[PBEsol] LaYGaZn in F-43m, cubic: C44 = 45.75 GPa, Drude ħω_p (rms average over x, y and z) = 3.162 eV, orientation-averaged ρλ product = 18.97 10⁻¹⁶ Ω m², polycrystalline Poisson's ratio ν (Hill average) = 0.271, longitudinal sound speed in the polycrystalline material = 4.098 km/s, transverse sound velocity v_t of the polycrystalline aggregate = 2.297 km/s
[PET-OMat-S (machine-learned potential)] HfV2C2N in P3m1: C44 = 168.7 GPa, polycrystalline Poisson's ratio ν (Hill average) = 0.235, longitudinal sound speed in the polycrystalline material = 7.269 km/s, transverse sound velocity v_t of the polycrystalline aggregate = 4.278 km/s, elastic Debye temperature θ_D = 653.9 K
[PBEsol] YScIrZn in F-43m, cubic: C44 = 34.38 GPa, Drude ħω_p (rms average over x, y and z) = 4.951 eV, orientation-averaged ρλ product = 11.33 10⁻¹⁶ Ω m², polycrystalline Poisson's ratio ν (Hill average) = 0.366, longitudinal sound speed in the polycrystalline material = 4.277 km/s, transverse sound velocity v_t of the polycrystalline aggregate = 1.967 km/s
[PET-MAD-S 1.6 (machine-learned potential)] RbAlSi in P-6m2, hexagonal: C44 = 14.26 GPa, polycrystalline Poisson's ratio ν (Hill average) = 0.217, longitudinal sound speed in the polycrystalline material = 5.177 km/s, transverse sound velocity v_t of the polycrystalline aggregate = 3.111 km/s, elastic Debye temperature θ_D = 329.4 K
[PBEsol] Y3Sc2AlN6 in P3m1, trigonal: C44 = 128.1 GPa, polycrystalline Poisson's ratio ν (Hill average) = 0.238, longitudinal sound speed in the polycrystalline material = 8.161 km/s, transverse sound velocity v_t of the polycrystalline aggregate = 4.787 km/s, elastic Debye temperature θ_D = 685.5 K
[MACE-MPA-0+D3(BJ) (machine-learned potential)] InGaSSe in R3m, rhombohedral: C44 = 15.79 GPa, polycrystalline Poisson's ratio ν (Hill average) = 0.254
[MACE-MPA-0 (machine-learned potential)] SrLuSb in I4/mmm, tetragonal: C44 = 20.93 GPa, polycrystalline Poisson's ratio ν (Hill average) = 0.261, longitudinal sound speed in the polycrystalline material = 3.178 km/s, transverse sound velocity v_t of the polycrystalline aggregate = 1.808 km/s, elastic Debye temperature θ_D = 187.8 K
[HSE06] Ag2BiGaTe4 in I-4, tetragonal: C44 = -0.52 GPa
[PET-OMat-S (machine-learned potential)] Be3Zn2S3Se2 in R3m, rhombohedral: C44 = 37.22 GPa, polycrystalline Poisson's ratio ν (Hill average) = 0.260, longitudinal sound speed in the polycrystalline material = 5.782 km/s, transverse sound velocity v_t of the polycrystalline aggregate = 3.292 km/s, elastic Debye temperature θ_D = 415.9 K
[PBEsol] KBrF2 in P63/mmc: C44 = -1.40 GPa
[PBEsol] AgIn2AsTe2 in I-4m2, tetragonal: C44 = 22.48 GPa, polycrystalline Poisson's ratio ν (Hill average) = 0.342, longitudinal sound speed in the polycrystalline material = 3.461 km/s, transverse sound velocity v_t of the polycrystalline aggregate = 1.697 km/s, elastic Debye temperature θ_D = 180.0 K
[PET-MAD-S 1.6 (machine-learned potential)] Lu2GaTe in R-3m, rhombohedral: C44 = 50.31 GPa, polycrystalline Poisson's ratio ν (Hill average) = 0.319, longitudinal sound speed in the polycrystalline material = 3.224 km/s, transverse sound velocity v_t of the polycrystalline aggregate = 1.664 km/s, elastic Debye temperature θ_D = 187.2 K
[PET-MAD-S 1.6 (machine-learned potential)] Cd4ZnS4Te in I-4m2, tetragonal: C44 = 23.95 GPa, polycrystalline Poisson's ratio ν (Hill average) = 0.359, longitudinal sound speed in the polycrystalline material = 4.026 km/s, transverse sound velocity v_t of the polycrystalline aggregate = 1.889 km/s, elastic Debye temperature θ_D = 214.2 K
[MACE-MPA-0 (machine-learned potential)] NiMgZn5 in P4/mmm, tetragonal: C44 = 17.14 GPa, polycrystalline Poisson's ratio ν (Hill average) = 0.390, longitudinal sound speed in the polycrystalline material = 3.599 km/s, transverse sound velocity v_t of the polycrystalline aggregate = 1.529 km/s, elastic Debye temperature θ_D = 204.4 K
[PET-OMAD-S (machine-learned potential)] In3Ga2N4As in R3m, rhombohedral: C44 = 38.77 GPa, polycrystalline Poisson's ratio ν (Hill average) = 0.336, estimated Vickers hardness (empirical correlation) = 6.405 GPa, longitudinal sound speed in the polycrystalline material = 5.168 km/s, transverse sound velocity v_t of the polycrystalline aggregate = 2.571 km/s, elastic Debye temperature θ_D = 341.5 K
[MACE-MPA-0 (machine-learned potential)] BaSbO3 in R-3: C44 = 46.03 GPa, maximum zone-centre vibrational frequency of the computational cell = 565.4 cm⁻¹, polycrystalline Poisson's ratio ν (Hill average) = 0.350, longitudinal sound speed in the polycrystalline material = 5.047 km/s, transverse sound velocity v_t of the polycrystalline aggregate = 2.422 km/s, elastic Debye temperature θ_D = 322.1 K
[PET-OMAD-S (machine-learned potential)] SnGePb4 in P3m1, trigonal: C44 = 10.54 GPa, polycrystalline Poisson's ratio ν (Hill average) = 0.355, longitudinal sound speed in the polycrystalline material = 2.507 km/s, transverse sound velocity v_t of the polycrystalline aggregate = 1.188 km/s, elastic Debye temperature θ_D = 119.6 K
[PET-OMat-S (machine-learned potential)] SrCoO6Cl in P312, trigonal: C44 = 37.44 GPa, polycrystalline Poisson's ratio ν (Hill average) = 0.302, longitudinal sound speed in the polycrystalline material = 6.473 km/s, transverse sound velocity v_t of the polycrystalline aggregate = 3.446 km/s, elastic Debye temperature θ_D = 500.6 K
[SevenNet-0 (machine-learned potential)] Sc3Au2Cu in P4/mmm: C44 = 21.10 GPa, polycrystalline Poisson's ratio ν (Hill average) = 0.427, longitudinal sound speed in the polycrystalline material = 3.681 km/s, transverse sound velocity v_t of the polycrystalline aggregate = 1.314 km/s, elastic Debye temperature θ_D = 166.6 K
[PET-MAD-S 1.6 (machine-learned potential)] KNaAg2Se2 in P-3m1, trigonal: C44 = 12.25 GPa, polycrystalline Poisson's ratio ν (Hill average) = 0.294, longitudinal sound speed in the polycrystalline material = 3.320 km/s, transverse sound velocity v_t of the polycrystalline aggregate = 1.793 km/s, elastic Debye temperature θ_D = 204.0 K
[PET-MAD-S 1.6+D3(BJ) (machine-learned potential)] NaLi3Te2 in P-4m2, tetragonal: C44 = 14.16 GPa, polycrystalline Poisson's ratio ν (Hill average) = 0.269, longitudinal sound speed in the polycrystalline material = 3.697 km/s, transverse sound velocity v_t of the polycrystalline aggregate = 2.078 km/s, elastic Debye temperature θ_D = 237.2 K
[PET-OMat-S (machine-learned potential)] KBaSb in P6_3/mmc, hexagonal: C44 = 13.40 GPa, polycrystalline Poisson's ratio ν (Hill average) = 0.281, longitudinal sound speed in the polycrystalline material = 2.868 km/s, transverse sound velocity v_t of the polycrystalline aggregate = 1.583 km/s, elastic Debye temperature θ_D = 153.0 K
[rigid-ion Morse (force field)] Zn2ZrTiO6 in R3, rhombohedral: C44 = 100.4 GPa, polycrystalline Poisson's ratio ν (Hill average) = 0.284, longitudinal sound speed in the polycrystalline material = 7.645 km/s, transverse sound velocity v_t of the polycrystalline aggregate = 4.200 km/s, elastic Debye temperature θ_D = 630.5 K
[SevenNet-0 (machine-learned potential)] RbVSe2 in I-4m2: C44 = 9.03 GPa, polycrystalline Poisson's ratio ν (Hill average) = 0.311, longitudinal sound speed in the polycrystalline material = 2.892 km/s, transverse sound velocity v_t of the polycrystalline aggregate = 1.513 km/s, elastic Debye temperature θ_D = 163.4 K
[MACE-MPA-0 (machine-learned potential)] SrAlB2O6 in R-3, rhombohedral: C44 = 26.27 GPa, polycrystalline Poisson's ratio ν (Hill average) = 0.331, longitudinal sound speed in the polycrystalline material = 6.592 km/s, transverse sound velocity v_t of the polycrystalline aggregate = 3.315 km/s, elastic Debye temperature θ_D = 490.8 K
[PET-MAD-S 1.6 (machine-learned potential)] CaAl2S4 in I422, tetragonal: C44 = 27.16 GPa, polycrystalline Poisson's ratio ν (Hill average) = 0.256, longitudinal sound speed in the polycrystalline material = 5.643 km/s, transverse sound velocity v_t of the polycrystalline aggregate = 3.233 km/s, elastic Debye temperature θ_D = 381.4 K
[PET-MAD-S 1.6 (machine-learned potential)] Ta2NbSb in P42/mmc: C44 = 65.00 GPa, polycrystalline Poisson's ratio ν (Hill average) = 0.274, longitudinal sound speed in the polycrystalline material = 4.567 km/s, transverse sound velocity v_t of the polycrystalline aggregate = 2.550 km/s, elastic Debye temperature θ_D = 320.6 K
[MACE-MPA-0 (machine-learned potential)] WPtAu in I4mm, tetragonal: C44 = 68.40 GPa, polycrystalline Poisson's ratio ν (Hill average) = 0.358, longitudinal sound speed in the polycrystalline material = 3.878 km/s, transverse sound velocity v_t of the polycrystalline aggregate = 1.823 km/s, elastic Debye temperature θ_D = 241.3 K
[MACE-MPA-0 (machine-learned potential)] AgTlSe2 in R-3m, rhombohedral: C44 = 23.31 GPa, polycrystalline Poisson's ratio ν (Hill average) = 0.341, longitudinal sound speed in the polycrystalline material = 3.146 km/s, transverse sound velocity v_t of the polycrystalline aggregate = 1.544 km/s, elastic Debye temperature θ_D = 179.4 K
[PET-MAD-S 1.6 (machine-learned potential)] HfNF in R-3m: C44 = 95.80 GPa, polycrystalline Poisson's ratio ν (Hill average) = 0.351, longitudinal sound speed in the polycrystalline material = 5.274 km/s, transverse sound velocity v_t of the polycrystalline aggregate = 2.524 km/s, elastic Debye temperature θ_D = 374.2 K
[PET-MAD-S 1.6 (machine-learned potential)] HfZrCN in P-6m2, hexagonal: C44 = 105.4 GPa, polycrystalline Poisson's ratio ν (Hill average) = 0.239, longitudinal sound speed in the polycrystalline material = 6.349 km/s, transverse sound velocity v_t of the polycrystalline aggregate = 3.720 km/s, elastic Debye temperature θ_D = 532.0 K
[PET-MAD-S 1.6 (machine-learned potential)] KGaPo2 in I4/mcm, tetragonal: C44 = 11.49 GPa, polycrystalline Poisson's ratio ν (Hill average) = 0.241, longitudinal sound speed in the polycrystalline material = 2.486 km/s, transverse sound velocity v_t of the polycrystalline aggregate = 1.452 km/s, elastic Debye temperature θ_D = 147.3 K